Crystal	Symmetry	System	Theory	Remark	Result
EuH	Fm-3m, #225	(211) face	r2SCAN	-	WF 2.65 eV
Cu8Ga7AlO16	P1	-	r2SCAN	-	atomic volume 11.7 Å3/atom
BaMg9Ag2	I41/amd, #141	(001) face	r2SCAN	-	surface energy per unit area 0.80 J m⁻²
lanthanum zirconium oxide pyrochlore	-	-	derived from a search for surface states (r2SCAN)	a learned potential puts a cut that couldn't be used 0.40 J/m² lower	surface band gap as a percentage of the bulk gap at the semi-local level 53 %
Ca2CoMoO6	P21/c	-	r2SCAN+U	-	volumetric mass density 4.76 g/cm^3; E_compound − E_competing phases 4 meV per atom
YB	R-3m, #166	(01-18) face	r2SCAN+rVV10	-	WF 2.93 eV
LaMgGa3	I-4m2, #119	hydrogen in an interstitial position	r2SCAN	-	Eb of one added H atom -0.28 eV; excess volume of the cell with one added H atom over the pristine cell 3.4 Å3; net spin moment change of the simulation cell after inserting one hydrogen atom 0.00 μB
Mn2Fe5Al	P4/mmm, #123	-	r2SCAN	-	ΔHf -0.03 eV atom⁻¹
LiBaSrReN4	P21/m, #11	nonmagnetic calculation	r2SCAN	-	atomic volume 16.3 Å3/atom
Mg3RuO6	R-3, #148	(11-23) face	r2SCAN	-	surface energy per unit area 1.13 J m⁻²
calcium manganese oxide	Pnma, #62	(012) face	r2SCAN	-	surface energy per unit area 1.58 J m⁻²
Mg2IrAl3	P63/mmc, #194	(21-30) face	r2SCAN	-	WF 3.91 eV
SrGaAsO	Cmcm, #63	(010) face	r2SCAN+rVV10	the crystal distorts in a learned potential	ionization energy (IE) calculated with a semilocal XC functional 4.84 eV; depth of the conduction band minimum below the vacuum level in semilocal DFT 4.21 eV
Cs4Au	Cmmm, #65	(100) face	r2SCAN+rVV10	-	surface energy per unit area 0.12 J m⁻²
Sr2InN	Cmcm, #63	(150) face	r2SCAN	-	surface energy per unit area 0.51 J m⁻²
Ni5InAl2	I4/mmm	(101) surface, no spin	r2SCAN	-	surface energy per unit area 1.92 J m⁻²